{"compound": "underdense amorphous InGaZnO4 of density 5.24 g/cm³", "system": "O atom (bonded to 1 In and 2 Ga; 3.58 Å from the defect) at an O vacancy (charge 0; the missing O was bonded to 2 Ga and 1 Zn; nearest metals Ga at 1.7 Å, Ga at 1.8 Å, Zn at 1.9 Å, Zn at 2.9 Å and Zn at 3.6 Å)", "method": "r2SCAN", "remark": "such values missed their lab check; a learned potential made the glass", "¹⁷O NMR quadrupolar coupling parameter C_Q [MHz]": 6.27, "electric field gradient asymmetry parameter": 0.07}